First-principles data

In3 O6 Sc1 (#146) by HSE06 -> V/N 12.4 Å³ per atom
Li4 Sb2 Sr1 (#166) by r²SCAN -> V/N 23.4 Å³ per atom